## amorphous SiO2 with 4.1 OH per nm², reaction O-H* + MoO2Cl2 → O-MoO2Cl* + HCl at a full inhibitor layer of acetylacetone (enol) (bound by Hacac → C5H7O2* + H*; 0.7 per nm²), 1.45 nm² cell, gas at 10 Pa
transition-state theory on optB88-vdW//r2SCAN+rVV10 results
remark: not checked against measurements; one patch of a glass that a learned potential made; the slab has a lower form; with estimated vibrations
common logarithm of the net per-site reaction rate in s⁻¹ at 250 °C, competition from other reactions ignored: 1.9
common logarithm of the net per-site reaction rate in s⁻¹ at 400 °C, competition from other reactions ignored: 1.4
common logarithm of the net per-site reaction rate in s⁻¹ at 550 °C, competition from other reactions ignored: 1.1

## bare (0001) face of ruthenium, reaction C2H5O* + H2 → EtOH + H* at a full inhibitor layer of ethanol (bound by EtOH → C2H5O* + ½ H2; 5.7 per nm²), 1.57 nm² cell, gas at 10 Pa
transition-state theory on rev-vdW-DF2//r2SCAN+rVV10 results
remark: r2SCAN+rVV10 missed its lab check on layers' densities and losses; a barrierless path may exist; a higher saddle may lie on the way; includes a rearrangement of the surface; the adsorbed molecule has a nearly broken bond; the loss may only thin the layer
common logarithm of the net per-site reaction rate in s⁻¹ at 150 °C, competition from other reactions ignored: -0.2
common logarithm of the net per-site reaction rate in s⁻¹ at 250 °C, competition from other reactions ignored: 1.7
common logarithm of the net per-site reaction rate in s⁻¹ at 350 °C, competition from other reactions ignored: 1.9
common logarithm of the net per-site reaction rate in s⁻¹ at 450 °C, competition from other reactions ignored: 2.0

## NH2/NH-terminated amorphous Si3N4 (4.3 NH2/nm², 4.3 NH/nm²), reaction [C5H7O2]* + Mo(NtBu)2(NMe2)2 → NMe2* + [C5H7O2]Mo(NtBu)2(NMe2) (Mo(NtBu)2(NMe2)2 = bis(tert-butylimido)bis(dimethylamido)molybdenum) at a full inhibitor layer of acetylacetone (enol) (bound by Hacac + NH2* → C5H7O2* + NH3; 3.4 per nm²), 1.16 nm² cell, gas at 10 Pa
transition-state theory on rev-vdW-DF2//r2SCAN+rVV10 results
remark: not checked against measurements; crowded by its periodic images; from a constrained structure, not a true saddle; its edge-sharing tetrahedra may be unusually reactive; one patch of a glass that a learned potential made; the final products' energy is unknown; the slab has a lower form; with estimated vibrations
common logarithm of the net per-site reaction rate in s⁻¹ at 150 °C, competition from other reactions ignored: -64.7
common logarithm of the net per-site reaction rate in s⁻¹ at 250 °C, competition from other reactions ignored: -53.3
common logarithm of the net per-site reaction rate in s⁻¹ at 350 °C, competition from other reactions ignored: -45.6